Crystal; Symmetry; Case; Theory; Remark; Result
MgHf2O5; #63; at a pressure of 2.5 GPa; HSE06@PBE; -; calculated direct band gap 6.605 eV
Mo4S3Te5; #156; -; LDA; doubtful: so small a gap may close between the k-points; calculated VBM–CBM gap 0.03 eV
tetragonal LaOF; P4/nmm; -3.6% uniaxial strain along [110]; MACE-MPA-0 (machine-learned potential); -; "strain energy 11.40 meV atom⁻¹; uniaxial stress (+ tensile, − compressive) -6.206 GPa"
Sr2ZrTiO6; #87; -; PBEsol+U; doubtful: it includes the strain energy of another functional's geometry; relative energy vs. the P4/mmm polymorph -40.81 meV atom⁻¹
LaScBiAlO6; R3; -; GW (G0W0 from PBE); -; calculated VBM–CBM gap 3.62 eV
LiCaP; #189; ε_biax = +2% in the (0001) plane, all other strains zero; LDA; -; calculated VBM–CBM gap 1.27 eV
VSnS2Se2; #156; -; rev-vdW-DF2; -; volume per atom 21.8 Å³/atom
CuSnO2; -; sheet; PBE; -; "unit-cell parameter a 3.844 Å; mean NN distance 2.031 Å; distance between the outermost atomic planes 1.541 Å"